Simulation summary

Task: estimate the SevenNet-l3i5 (machine-learned potential) result for the hafnium ruthenium nickel silicide HfRuNiSi2 (Cccm) (remark: without LO-TO splitting).
Answer: highest zone-center phonon 488 cm⁻¹

Task: estimate the PBEsol result for RbAlS2 (C2/c) (remark: without LO-TO splitting).
Answer: highest zone-center phonon 522 cm⁻¹

Task: estimate the rev-vdW-DF2 result for LiO2Br (Cmcm) (remark: without LO-TO splitting).
Answer: highest zone-center phonon 678 cm⁻¹

Task: estimate the PBEsol result for MoW6Al intermetallic (R-3m) (remark: without LO-TO splitting).
Answer: highest zone-center phonon 319 cm⁻¹

Q: What does PBEsol give for the vanadium cobalt silicide V5CoSi2 (P-4m2) (remark: without LO-TO splitting)?
A: The highest zone-center phonon is 404 cm⁻¹.

Task: estimate the PET-OMat-S (machine-learned potential) result for VFeCoAg intermetallic (Pmmm) (remark: without LO-TO splitting).
Answer: highest zone-center phonon 252 cm⁻¹

Task: estimate the PET-OMat-S (machine-learned potential) result for Nb2As2P (Cm) (remark: without LO-TO splitting).
Answer: highest zone-center phonon 398 cm⁻¹

Q: What does PET-OMat-S (machine-learned potential) give for anti-CdCl2-type Cs2O (R-3m) (+3% biaxial strain in the (0001) plane, other dimensions held) (remark: without LO-TO splitting)?
A: The highest zone-center phonon is 243 cm⁻¹.

Task: estimate the EAM (force field) result for CoPt intermetallic (Amm2) (remark: without LO-TO splitting).
Answer: highest zone-center phonon 263 cm⁻¹

Q: What does SevenNet-0+D3(BJ) (machine-learned potential) give for C4H8N10O8 (P-1) (remark: without LO-TO splitting)?
A: The highest zone-center phonon is 3344 cm⁻¹.

Task: estimate the SevenNet-0 (machine-learned potential) result for Mg4Zr4CuPd7 (Cm) (remark: without LO-TO splitting).
Answer: highest zone-center phonon 281 cm⁻¹

Q: What does LDA give for the manganese iron germanide Mn2FeGe3 (Cmmm) (remark: without LO-TO splitting)?
A: The highest zone-center phonon is 331 cm⁻¹.